compound  space group  case  observed  functional  formation energy from the elements [eV/atom]
PtWSe4  Cm, #8  -  -  r2SCAN+rVV10  -0.43
half-Heusler YNiBi  -  -  -  MS2  -0.69
Ba3Y2P4  R3  -  -  r2SCAN  -1.33
MgNi3P2  Amm2, #38  -  -  r2SCAN  -0.56
Zr4N5  C2/m, #12  -  -  r2SCAN  -1.84
VO2  Cmcm  -  V2O4 (monoclinic distorted rutile, P21/c): formation enthalpy -341.2 kcal/mol, or -2.466 eV/atom (298.15 K)  HSE06  -2.58
WOs3  P-6m2, #187  -  -  r2SCAN  0.07
Ir2MoO7  P-1, #2  -  -  r2SCAN+rVV10  -1.38
CuZrSbO5  Cc, #9  -  -  r2SCAN+rVV10  -2.16
Mo3As5  C2/m, #12  -  -  r2SCAN+rVV10  -0.21
FePdPt  C2/m, #12  -  -  r2SCAN  -0.25
Ba2Ge2Bi  Fmmm, #69  -  -  r2SCAN  -0.72
Sr3NiO5  Pnnm  -  -  r2SCAN+U  -2.37
Sr3LaMo3O12  P-1, #2  -  -  r2SCAN+U  -2.78
AuZn2Bi  P21/m, #11  nonmagnetic calculation  -  r2SCAN+rVV10  -0.10
Be3Sb2P4  P-1  -  -  r2SCAN+rVV10  -0.24